Calculated properties

Within MACE-MPA-0 (machine-learned potential), the Au-Ag compound AuAg3 [C2/m] is found to have an atomic volume of 18.0 Å^3/atom.
I_Te in W3MoSe6Te2 [Pmm2] (1 out of 4) was studied in r2SCAN, where its theoretical largest E_g near the Fermi energy equals 0.692 eV and its theoretical HOMO-LUMO energy gap ΔE_HL equals 0.000 eV.
A (110) film of GaAs (about 10 Å thick) was studied in HSE06@PBE, where its theoretical lowest direct bandgap equals 1.768 eV.
TiNbSi4 [Amm2] was studied in revPBE, where its D(E) averaged from about 0.4 eV below to about 0.4 eV above E_F equals 0.394 states/eV per atom.
Within PBE, MgAl2 [Cmcm] is found to have a cell parameter a of 4.158 Å, a lattice constant b of 12.55 Å and a c of 4.223 Å.
Within AM05, Al_Si (6-fold site) in cubic Si3N4 (1 out of 12) (remark: doubtful: it includes the strain energy of another functional's geometry) is found to have a substitutional energy of 1.66 eV.
The (010) surface of Fe3PtPdNi [Amm2] (5.5 Å film) was studied in MACE-MPA-0 (machine-learned potential), where its surface energy equals 1.94 J/m^2.
The (010) surface of TiGeSi [Fdd2] (8.6 Å film) was studied in PBEsol, where its surface energy equals 1.97 J/m^2.
Within PBE, the (001) surface of C54 TiSi2 [Fddd] (10.7 Å film) is found to have an avg. NN distance r_NN of 2.525 Å, a film thickness (nucleus to nucleus) of 8.577 Å and a minimum nearest-neighbour distance of 2.497 Å.
Within PBE, L12 AuCu3 [Pm-3m] is found to have a cell parameter a of 3.782 Å. When it is measured, a = 3.748 Å (Cu3Au I, 291 K, X-ray diffraction).
Within LDA, a (11-20) slab of WC-type NbN [P-6m2] (t_film = 7.4 Å) is found to have a work function φ of 4.33 eV. In experiments on NbN (phase not stated), the work function is 3.92 eV.
Within PBE+D3(BJ), neutral H_i in hafnium tin selenide (HfSnSe4) [P-3m1] (supercell of 24 atoms) is found to have a maximum atomic displacement in the host lattice of 0.360 Å.
Within MS2, an ultrathin sheet of GeSb2Te4 (remark: doubtful) is found to have an IP of 4.63 eV.
Within PBE, a (100) slab of niobium tungsten ruthenium nitride (Nb2WRuN3) [Imm2] (t_film = 10.5 Å) (remark: doubtful: it includes the strain energy of another functional's geometry) is found to have a surface energy of 1.29 J/m^2.
A (11-20) slab of ordered Ga0.8Al0.2Sb [R3m] (t_film = 8.7 Å) was studied in PBE (remark: doubtful: it includes the strain energy of another functional's geometry), where its surface energy equals 0.44 J/m^2.
HfZrSn2S4Se4 [C2/m] was studied in PET-OMat-S+D3(BJ) (machine-learned potential), where its isotropic shear modulus μ (Hill approximation) equals 21.36 GPa, its E_Hill equals 53.60 GPa, its highest Γ-point phonon frequency of the simulation cell equals 309.5 cm^-1, its formation energy referenced to the P2/m phases of HfSnS2Se2 and ZrSnS2Se2 equals 0.119 meV per atom and its Poisson's ratio (Hill) equals 0.255.